HSE06 on r2SCAN geometries run on Si₃Ge (P-4m2) doped with tellurium to 3.8×10²⁰ cm⁻³ (3.12% of the germanium sites), ordered alloy, neutral dopants in a periodic supercell, undoped r2SCAN lattice parameters, without SOC (remark: not checked against measurements) finished: number of conduction electrons per impurity atom = 2, calculated band gap of the pristine host = 0.905 eV
TASK on r2SCAN+rVV10 geometries run on 2H-WSe₂ (space group P63/mmc) doped with 2.0×10²¹ cm⁻³ bromine occupying 6.25% of the selenium sites, bulk layered structure, periodically repeated neutral impurities, r2SCAN+rVV10 lattice of the pure host, spin-orbit coupling not included (remark: not checked against measurements) finished: number of conduction electrons per impurity atom = 1
HSE06 on r2SCAN geometries run on GaN (P63mc) with Hf on 6.25% of the Ga sites (2.7×10²¹ cm⁻³), periodic array of neutral dopants, at the undoped r2SCAN lattice, no spin-orbit coupling (remark: not checked against measurements) finished: number of conduction electrons per impurity atom = 1, calculated band gap of the pristine host = 3.199 eV
LAK on r2SCAN geometries run on BP (F-43m) at 3.12% Si occupancy of the B site (1.3×10²¹ Si atoms per cm³), neutral dopants arranged periodically, fixed undoped r2SCAN cell, without spin-orbit interaction (remark: not checked against measurements) finished: number of conduction electrons per impurity atom = 1
r²SCAN run on C-doped BP (F-43m, 6.7×10²⁰ cm⁻³, 1.56% of B sites substituted), neutral dopants arranged periodically, fixed undoped r2SCAN cell, without spin-orbit interaction (remark: not checked against measurements) finished: number of conduction electrons per impurity atom = 1
TASK on r2SCAN geometries run on F_O-doped cubic SrTiO₃ (Pm-3m) at 1.23% O-site occupancy (6.2×10^20 cm^-3), neutral dopants arranged periodically, fixed undoped r2SCAN cell, without spin-orbit interaction (remark: not checked against measurements; forms that distort the whole host were lower) finished: number of conduction electrons per impurity atom = 1
LAK on r2SCAN geometries run on Zn2SnO4 (P4122) with W on 3.12% of the Zn sites (7.7×10²⁰ cm⁻³), periodic array of neutral dopants, site beside 6 O, at the undoped r2SCAN lattice, site symmetry 2, no spin-orbit coupling (remark: not checked against measurements; one dopant per cell can't show mixed charge states) finished: number of conduction electrons per impurity atom = 1
r²SCAN run on Se-doped GaSb (F-43m, 5.5×10²⁰ cm⁻³, 3.12% of Sb sites substituted), ordered doping with neutral centers, lattice parameters constrained to undoped r2SCAN+rVV10 values, excluding spin-orbit coupling (remark: not checked against measurements) finished: number of conduction electrons per impurity atom = 1
LAK on r2SCAN geometries run on R3m InGaZnO₄ with 25% of the Zn atoms replaced by Sb (3.1×10²¹ cm⁻³), crystal with Ga and Zn on separate layers, periodic array of neutral dopants, at the pristine r2SCAN lattice, dopant site point group 1, spin-orbit coupling not included (remark: not checked against measurements; the host is distorted throughout the cell; another form is close in energy, and other methods may prefer it; one dopant per cell can't show mixed charge states) finished: number of conduction electrons per impurity atom = 1
r2SCAN on r2SCAN+rVV10 geometries run on 2H-phase MoSe₂ (P63/mmc) with 4.17% Re-for-Mo substitution (dopant concentration 6.7×10²⁰ cm⁻³), bulk layered structure, periodically repeated neutral impurities, r2SCAN+rVV10 lattice of the pure host, spin-orbit coupling not included (remark: not checked against measurements) finished: number of conduction electrons per impurity atom = 1